Computed values

orthorhombic HgCd2SeS2 in Cmc2_1, no. 36; r2SCAN+rVV10; EFG V_zz (Hg): -3.83 ×10²¹ V/m²; Hg-site field-gradient asymmetry parameter: 0.92; absolute value of the nuclear quadrupole coupling constant of mercury: 35.9 MHz; maximum mercury nuclear quadrupole resonance (NQR) frequency: 20.3 MHz
monoclinic Sc2IrSi3 in Cm, no. 8; r²SCAN; EFG V_zz (Ir): -10.2 ×10²¹ V/m²; Ir-site field-gradient asymmetry parameter: 0.84; absolute value of the nuclear quadrupole coupling constant of iridium: 201 MHz; maximum iridium nuclear quadrupole resonance (NQR) frequency: 111 MHz
monoclinic Cs2CeAu2Se4 in C2/m, no. 12; r2SCAN+rVV10; EFG V_zz (Au): 23.4 ×10²¹ V/m²; Au-site field-gradient asymmetry parameter: 0.17
monoclinic PdAu2Sb4 in C2/m, no. 12; r²SCAN; EFG V_zz (Au): 8.81 ×10²¹ V/m²; Au-site field-gradient asymmetry parameter: 0.57
rhombohedral Sr2Pt6SiB in R-3m, no. 166; r²SCAN; EFG V_zz (B): 0.09 ×10²¹ V/m²; absolute value of the nuclear quadrupole coupling constant of boron: 0.088 MHz; maximum boron nuclear quadrupole resonance (NQR) frequency: 0.044 MHz
hexagonal SrCuAu in P-6m2, no. 187; r²SCAN; EFG V_zz (Au): 24.7 ×10²¹ V/m²; Au-site field-gradient asymmetry parameter: 0.00; absolute value of the nuclear quadrupole coupling constant of gold: 326 MHz; maximum gold nuclear quadrupole resonance (NQR) frequency: 163 MHz
Ir2WAl in P4/mmm; r²SCAN; EFG V_zz (Ir): 10.6 ×10²¹ V/m²; Ir-site field-gradient asymmetry parameter: 0.00; absolute value of the nuclear quadrupole coupling constant of iridium: 209 MHz; maximum iridium nuclear quadrupole resonance (NQR) frequency: 105 MHz
monoclinic La4Ir2Au5 in P2/m, no. 10; r²SCAN; EFG V_zz (Ir): 27.9 ×10²¹ V/m²; Ir-site field-gradient asymmetry parameter: 0.91; absolute value of the nuclear quadrupole coupling constant of iridium: 551 MHz; maximum iridium nuclear quadrupole resonance (NQR) frequency: 311 MHz
BaCaIr2N2 in P-4m2; r²SCAN; EFG V_zz (Ir): -54.6 ×10²¹ V/m²; Ir-site field-gradient asymmetry parameter: 0.05; absolute value of the nuclear quadrupole coupling constant of iridium: 1077 MHz; maximum iridium nuclear quadrupole resonance (NQR) frequency: 539 MHz
monoclinic KIr(PO4)2 in C2/m, no. 12; r²SCAN; EFG V_zz (Ir): -32.6 ×10²¹ V/m²; Ir-site field-gradient asymmetry parameter: 0.51
double perovskite LiLa2OsO6; r²SCAN; EFG V_zz (Os): -1.67 ×10²¹ V/m²; Os-site field-gradient asymmetry parameter: 0.50; absolute value of the nuclear quadrupole coupling constant of osmium: 34.7 MHz; maximum osmium nuclear quadrupole resonance (NQR) frequency: 18.1 MHz
La4IrSi in P21/m; r²SCAN; EFG V_zz (Ir): -23.8 ×10²¹ V/m²; Ir-site field-gradient asymmetry parameter: 0.91; absolute value of the nuclear quadrupole coupling constant of iridium: 470 MHz; maximum iridium nuclear quadrupole resonance (NQR) frequency: 266 MHz
hexagonal LaYCo8B2 in P6/mmm, no. 191; r²SCAN; EFG V_zz (B): -0.44 ×10²¹ V/m²; B-site field-gradient asymmetry parameter: 0.47; absolute value of the nuclear quadrupole coupling constant of boron: 0.427 MHz; maximum boron nuclear quadrupole resonance (NQR) frequency: 0.221 MHz
tetragonal MgTiAuIn in P4mm, no. 99; r²SCAN; EFG V_zz (Au): 6.96 ×10²¹ V/m²; Au-site field-gradient asymmetry parameter: 0.02; absolute value of the nuclear quadrupole coupling constant of gold: 92.1 MHz; maximum gold nuclear quadrupole resonance (NQR) frequency: 46.0 MHz
orthorhombic HfZr2IrAu2In3 in Amm2, no. 38; r²SCAN; EFG V_zz (Au): -2.67 ×10²¹ V/m²; Au-site field-gradient asymmetry parameter: 0.65; absolute value of the nuclear quadrupole coupling constant of gold: 35.3 MHz; maximum gold nuclear quadrupole resonance (NQR) frequency: 18.8 MHz
orthorhombic SrPt in Cmcm, no. 63; r²SCAN; EFG V_zz (Pt): 20.2 ×10²¹ V/m²; Pt-site field-gradient asymmetry parameter: 0.43
tetragonal Pd2Pt in I4/mmm, no. 139; r²SCAN; EFG V_zz (Pd): 0.20 ×10²¹ V/m²; absolute value of the nuclear quadrupole coupling constant of palladium: 3.11 MHz; maximum palladium nuclear quadrupole resonance (NQR) frequency: 0.934 MHz; EFG V_zz (Pt): -0.47 ×10²¹ V/m²; Pt-site field-gradient asymmetry parameter: 0.00
hexagonal MgAu3 in P6_3/mmc, no. 194; r²SCAN; EFG V_zz (Au): -6.37 ×10²¹ V/m²; Au-site field-gradient asymmetry parameter: 0.86
hexagonal SrPt3ZnB in P6/mmm, no. 191; r²SCAN; EFG V_zz (Pt): 15.2 ×10²¹ V/m²; Pt-site field-gradient asymmetry parameter: 0.54
tetragonal La2Ni4PtSb3 in P-4m2, no. 115; r²SCAN; EFG V_zz (Pt): 10.0 ×10²¹ V/m²; Pt-site field-gradient asymmetry parameter: 0.00
orthorhombic Y2AuGa in Amm2, no. 38; r²SCAN; EFG V_zz (Au): 27.3 ×10²¹ V/m²; Au-site field-gradient asymmetry parameter: 0.26; absolute value of the nuclear quadrupole coupling constant of gold: 361 MHz; maximum gold nuclear quadrupole resonance (NQR) frequency: 183 MHz
tetragonal CaLaYAg in P4mm, no. 99; r²SCAN; EFG V_zz (Ca): -1.10 ×10²¹ V/m²; Ca-site field-gradient asymmetry parameter: 0.30; absolute value of the nuclear quadrupole coupling constant of calcium: 1.08 MHz; maximum calcium nuclear quadrupole resonance (NQR) frequency: 0.230 MHz; EFG V_zz (La): -5.85 ×10²¹ V/m²; La-site field-gradient asymmetry parameter: 0.42
Pt3CuB in C2/m; r²SCAN; EFG V_zz (B): -0.35 ×10²¹ V/m²
monoclinic Pt2TiAl in C2/m, no. 12; r²SCAN; EFG V_zz (Pt): 12.4 ×10²¹ V/m²; Pt-site field-gradient asymmetry parameter: 0.63
monoclinic ZnIrCl6 in C2, no. 5; r2SCAN+rVV10; EFG V_zz (Ir): 4.18 ×10²¹ V/m²; Ir-site field-gradient asymmetry parameter: 0.01
orthorhombic HfRhPdAu in Pmmm, no. 47; r²SCAN; EFG V_zz (Hf): -2.35 ×10²¹ V/m²; Hf-site field-gradient asymmetry parameter: 0.92; absolute value of the nuclear quadrupole coupling constant of hafnium: 191 MHz
RhPtGa4 in P4/mmm; r²SCAN; EFG V_zz (Pt): -1.16 ×10²¹ V/m²; Pt-site field-gradient asymmetry parameter: 0.00
Sc2Pd2Au in P4/mbm; r²SCAN; EFG V_zz (Au): 28.9 ×10²¹ V/m²; Au-site field-gradient asymmetry parameter: 0.00; absolute value of the nuclear quadrupole coupling constant of gold: 382 MHz; maximum gold nuclear quadrupole resonance (NQR) frequency: 191 MHz
orthorhombic HgBeTe2 in Pmc2_1, no. 26; r2SCAN+rVV10; EFG V_zz (Hg): -7.27 ×10²¹ V/m²; Hg-site field-gradient asymmetry parameter: 0.86; absolute value of the nuclear quadrupole coupling constant of mercury: 68.0 MHz; maximum mercury nuclear quadrupole resonance (NQR) frequency: 38.0 MHz
tetragonal Ni5AuGa4 in P4/mmm, no. 123; r²SCAN; EFG V_zz (Au): 2.37 ×10²¹ V/m²; Au-site field-gradient asymmetry parameter: 0.00; absolute value of the nuclear quadrupole coupling constant of gold: 31.3 MHz; maximum gold nuclear quadrupole resonance (NQR) frequency: 15.7 MHz
orthorhombic Na2HgIn3 in Pmm2, no. 25; r²SCAN; EFG V_zz (Hg): 35.2 ×10²¹ V/m²; Hg-site field-gradient asymmetry parameter: 0.02; absolute value of the nuclear quadrupole coupling constant of mercury: 329 MHz; maximum mercury nuclear quadrupole resonance (NQR) frequency: 165 MHz
monoclinic Fr2OsO2F4 in C2/m, no. 12; r²SCAN; EFG V_zz (Fr): 5.13 ×10²¹ V/m²; EFG V_zz (Os): -47.8 ×10²¹ V/m²; Os-site field-gradient asymmetry parameter: 0.02; absolute value of the nuclear quadrupole coupling constant of osmium: 995 MHz; maximum osmium nuclear quadrupole resonance (NQR) frequency: 497 MHz